a-Al2O3 with a surface OH coverage of 7.2 per nm², reaction Mo(C6H6)2 → Mo(C6H6)* + C6H6 at a full inhibitor layer of acetylacetone (enol) (bound by Hacac + OH* → C5H7O2* + H2O; 3.6 per nm²), less one molecule per cell,, surface cell area 1.11 nm²; optB88-vdW//r²SCAN+rVV10 (remark: not checked against measurements; a lower path may exist; a structure isn't fully relaxed; from a constrained structure, not a true saddle; one patch of a glass that a learned potential made; the constraint may raise the top; the slab has a lower form; the true top may be higher); transition-state energy (relative to the separated reactants): 1.55 eV; shift of the transition-state energy by the inhibitor (inhibited less uninhibited surface, each at its best site): 0.93 eV
pyridine adsorbed on bare rutile TiO2(110), associative (non-dissociative) adsorption at 0.87 nm⁻²; r²SCAN+rVV10; shortest bond from adsorbate N to surface Ti: 2.27 Å